DFT results

Q: What does PBEsol give for the Mo-terminated A15 Mo3Si(001) / 7 O atoms per nm² / Mo2Si-terminated A15 Mo3Si(001) junction (listed from the bottom up, close-packed rows parallel) (remark: the same calculation in r2SCAN missed its lab check; an idealized interface)?
A: The separation energy per unit area at the weakest plane is 2.50 J/m^2.

Task: estimate the r2SCAN+rVV10 result for the reaction RuCp2 → C10H9Ru* + H* (by C-H scission, with the H going to the surface's N; RuCp2 = bis(cyclopentadienyl)ruthenium) at a full inhibitor layer of butanal (bound by butanal → C4H7O* + ½ H2; 5.6 per nm²) on bare TiN(100) (1.78 nm² cell) (remark: a spectator ligand has slipped on or left its metal; an unconfirmed saddle; the inhibitors move aside, over an unknown barrier).
Answer: Bader net atomic charge of the reacting Ti at the saddle point 1.91 e, Bader net atomic charge of the reacting N at the saddle point -1.69 e, Bader net atomic charge of the reacting C at the saddle point -0.45 e and Bader net atomic charge of the reacting H at the saddle point 0.39 e

Task: estimate the rev-vdW-DF2//r2SCAN+rVV10 result for the reaction Si-H* + MoOCl4 → Si-MoOCl3* + HCl (ligand exchange on a hydrogen-ended surface) on H-terminated Si(100)-(2×1) with one H per dimer atom (1.18 nm² cell) (remark: not checked against measurements; a more strongly bound state lies off this path).
Answer: ΔE_ads before reaction (negative if bound) -0.74 eV

Task: estimate the transition-state theory on r2SCAN+rVV10 result for the reaction Ru(dmbd)(CO)3 → Ru(dmbd)(CO)2* + CO* (Ru(dmbd)(CO)3 = tricarbonyl(2,3-dimethylbutadiene)ruthenium) at a full inhibitor layer of butylphosphonic acid (bound by BuPO3H2 → PC4H10O3* + ½ H2; 5.4 per nm²) on bare Cu(111) (1.48 nm² cell, gas at 10 Pa) (remark: not checked against measurements; a surface atom is drawn up, over an unknown barrier; from a constrained structure, not a true saddle; the inhibitors move aside, over an unknown barrier; with estimated vibrations).
Answer: log10 of the prefactor of the reaction from the adsorbed state in s⁻¹ at 250 °C 11.1 and decadic logarithm of the rate coefficient in s⁻¹ for reaction out of the adsorbed state at 250 °C -29.7

Q: What does r2SCAN+rVV10 give for the reaction Ge2H6(g) → GeH3* + GeH3* (dissociative adsorption; GeH3 goes to the Sn atom and GeH3 to the Ge atom) at the two atoms of one dimer (bare Ge and bare Sn) on otherwise H-covered Ge(001) with a (2×1) reconstruction (2.56 nm² cell)?
A: The ZPE contribution to the surface reaction barrier Ea, referenced to the adsorbed reactant is -0.07 eV, the ZPE(TS) − ZPE(separated reactants) is -0.06 eV and the zero-point energy correction to the adsorption energy before reaction is 0.01 eV.

Task: estimate the rev-vdW-DF2 result for Si₃H₈ on Si-terminated TaSi₂(101̄2) with 6.5 I atoms per nm² preadsorbed (1.53 nm² cell) (remark: the surface itself rearranges; an adsorbed state may be short-lived; it may split as it lands; the search may have missed a lower arrangement of the layer).
Answer: longest silicon-hydrogen bond length in the adsorbate 1.50 angstrom and Si–Si bond distance in the adsorbate 2.35 angstrom

Q: What does transition-state theory on optB88-vdW//r2SCAN+rVV10 give for H2 adsorbed on a full inhibitor layer of butanethiol (bound by BuSH + OH* → C4H9S* + H2O; 3.3 per nm²) on amorphous HfO₂ surface with an OH density of 6.7 nm⁻² (1.19 nm² cell, gas at 10 Pa) (remark: r2SCAN+rVV10 missed its lab check on layers' densities and losses; one patch of a glass that a learned potential made)?
A: The log10 of the equilibrium fractional coverage by the intact molecule at 250 °C, ignoring reactions is -8.0.

Task: estimate the HSE06 on r2SCAN geometries result for an O atom (bonded to 2 Ga and 1 Zn; 3.39 Å from the defect) at interstitial H (charge -1; as a hydroxyl; nearest metals Ga at 2.6 Å, In at 2.7 Å, In at 2.7 Å, In at 2.9 Å and Zn at 3.0 Å) in amorphous InGaZnO4 of low density (5.24 g/cm³) (remark: such values missed their lab check; a learned potential made the glass; metals trap two of the electrons, and in HSE06 such forms are almost never as stable as charge +1; includes a lasting rearrangement of the glass).
Answer: ¹⁷O NMR quadrupolar coupling parameter C_Q 5.45 MHz

Q: What does rev-vdW-DF2//r2SCAN+rVV10 give for the etch step (*N)2(*NH)SiF + H2O(g) → (*N)2SiF(OH)···*NH2 (H2O adding across the Si-N back bond (to *NH); biaxially strained by +4%) on β-Si3N4(0001) with 6.0 NH2 and 6.0 NH per nm² (1.62 nm² cell) (remark: not checked against measurements)?
A: The energy of adsorption before reaction (negative = favourable) is -0.40 eV and the energy of the product state with respect to the non-interacting reactants is 0.47 eV.

Task: estimate the r2SCAN+rVV10//rev-vdW-DF2 result for COOH adsorbed on Ru/Si-terminated CsCl-type RuSi(110) (remark: the same calculation in rev-vdW-DF2 missed its lab check).
Answer: formation energy E_f with respect to gaseous H₂O, CH₄ and H₂ 1.72 eV

Task: estimate the rev-vdW-DF2//r2SCAN+rVV10 result for the reaction Ge-H* + HfCl4 → Ge-Cl* + HfHCl3 (ligand's swap with surface hydrogen) on H-terminated Ge(100)-(2×1) with one H per dimer atom (1.28 nm² cell) (remark: not checked against measurements).
Answer: Ea from the adsorbed state 1.10 eV, transition-state energy relative to the separated reactants 0.64 eV, energy barrier of the reverse surface reaction, from adsorbed products 0.09 eV and energetic span of the reaction path, desorption included (largest rise from any state to a later one) 1.69 eV

Q: What does HSE06 give for substitutional Cd on the W site in freestanding 2H-WSe₂ monolayer (remark: such sites, shapes and spins missed their lab check)?
A: The Bader net charge on cadmium in charge state -1 is 0.82 e, the nearest-neighbour Cd–Se distance in charge state -2 is 2.70 angstrom and the Bader net charge on cadmium in charge state -2 is 0.83 e.

Q: What does r2SCAN+rVV10 give for the reaction O-H* + SiHCl3 → O-SiHCl2* + HCl on dehydrated surface of amorphous SiO₂ bearing strained, exposed Si centers and 1.4 free OH groups per square nanometer (1.45 nm² cell) (remark: one patch of a glass that a learned potential made; the slab has a lower form)?
A: The Si–O bond length of the newly formed bond in the product is 1.62 angstrom.

Q: What does r2SCAN give for an O atom (bonded to 3 In and 1 Zn at 2.06 to 2.27 Å) in amorphous In-Ga-Zn oxide (In:Ga:Zn = 5:1:6) (defect-free, quenched sample 1) (remark: such values missed their lab check; a learned potential made the glass)?
A: The ¹⁷O NMR quadrupolar coupling parameter C_Q is -1.05 MHz and the η (EFG) is 0.44.

Q: What does r2SCAN on PBEsol geometries give for randomly placed Si atoms on W sites in WC (P-6m2) (5.9 per 100 lattice sites, or 12% of the W sites) (remark: some light atoms bonded to each other)?
A: The g(EF), electronic density of states per atom at the Fermi level is 0.21 states/(eV atom).

Task: estimate the PBEsol ΔSCF on r2SCAN+rVV10 geometries result for a surface Zr atom (bonded to 5 F and 3 O; 1.8 Å below the surface's top heavy atom; one of 3 alike) of fluorinated monoclinic ZrO2(-111), with 18.0 F per nm² (remark: its lab check passed, but had no case like this; the surface is metastable, as it has a lower form; less sure for a transition metal in a compound).
Answer: XPS chemical shift of Zr 3d5/2 from the substrate component 0.85 eV

Task: estimate the r2SCAN+rVV10 result for an SnS-type monolayer of GeS (at -2% biaxial strain, uniform polarization reversal at fixed lattice, s is the path length over all atoms) (remark: not checked against measurements; the gap closes away from the polar form, so it's sensitive to the k-mesh).
Answer: relative energy at path length s = 0.19 Å (initial state taken as zero) 66.7 meV per 4-atom cell, relative energy at path length s = 0.4 Å (initial state taken as zero) 345.8 meV per 4-atom cell, relative energy at path length s = 0.64 Å (initial state taken as zero) 548.4 meV per 4-atom cell, relative energy at path length s = 0.98 Å (initial state taken as zero) 307.9 meV per 4-atom cell and relative energy at path length s = 1.35 Å (initial state taken as zero) 253.2 meV per 4-atom cell

Q: What does rev-vdW-DF2 give for the MoO(NH₂)Cl adsorbate on the mixed molybdenum/nitrogen termination of beta-Mo₂N(001)?
A: The shortest bond between an Mo atom of the adsorbate and an Mo atom of the surface is 2.65 angstrom, the nearest surface Mo distance from adsorbate Cl is 2.51 angstrom, the nearest surface Mo distance from adsorbate N is 2.17 angstrom, the nearest surface Mo distance from adsorbate O is 2.02 angstrom, the intramolecular Mo–Cl bond length of the adsorbed species is 2.60 angstrom and the intramolecular Mo–N bond length of the adsorbed species is 2.14 angstrom.

Task: estimate the HISS result for a (Si2Ga)≡N• dangling bond near the Si₃N₄/polar Al₀.₂₅Ga₀.₇₅N interfaces (1.1 Å into the amorphous Si3N4 from interface 1, the metal face, (0001), of Al0.25Ga0.75N against Si3N4, Fermi level at the VBM of Al0.25Ga0.75N, against H2 molecules) (remark: one site in one model; not checked against measurements).
Answer: formation energy starting from the H-saturated site, charge state q = +1 0.24 eV, formation energy starting from the H-saturated site, charge state q = 0 2.06 eV and formation energy starting from the H-saturated site, charge state q = -1 4.20 eV

Task: estimate the r2SCAN+rVV10 + harmonic transition-state theory on rescaled r2SCAN geometries and vibrations result for O migration by the interstitial mechanism in Rh (Fm-3m) (under 1 bar of O2, as if the solution stayed dilute and no compound formed) (remark: the same calculation in r2SCAN missed its lab check on diffusivities).
Answer: base-10 logarithm of the permeability in atoms per meter per second at 100 °C -17.5, base-10 logarithm of the permeability in atoms per meter per second at 400 °C -1.7 and base-10 logarithm of the permeability in atoms per meter per second at 800 °C 5.7

Q: What does rev-vdW-DF2//r2SCAN+rVV10 give for isopropoxodimethylaluminium adsorbed on a full inhibitor layer of (dimethylamino)trimethylsilane (bound by SiMe3(NMe2) + H* → SiC3H9* + C2H7N; 2.7 per nm²), less one molecule per cell, on amorphous Al₂O₃ surface with an OH density of 7.2 nm⁻² (1.11 nm² cell) (remark: not checked against measurements; one patch of a glass that a learned potential made; the slab has a lower form)?
A: The non-dissociative adsorption energy (negative if bound) is -2.14 eV.

Q: What does optB88-vdW//rev-vdW-DF2 give for tetragonal Ni₁₂P₅ (remark: not checked against measurements; has imaginary modes)?
A: The formation energy (from solid Ni and black phosphorus) is -0.4 eV atom⁻¹.

Q: What does r2SCAN+rVV10//rev-vdW-DF2 give for the reaction H2* → 2 H* on Ru(0001) precovered with 1.3 PhEt per nm² (1.59 nm² cell, PhEt: ethylbenzene) (remark: the same calculation in rev-vdW-DF2 missed its lab check on clean surfaces' barriers)?
A: The activation barrier relative to the adsorbed reactant is 0.05 eV, the Ea of the reverse step, with the products adsorbed apart as the reference is 0.78 eV and the apparent activation energy relative to the gas-phase reactant is -0.61 eV.

Q: What does B2GP-PLYP-D3(BJ)//ωB97X-D3(BJ) give for the gas-phase dissociation PCl2(OSiMe3) → PCl(OSiMe3) + Cl (remark: not checked against measurements)?
A: The bond dissociation energy D_0 is 3.44 eV.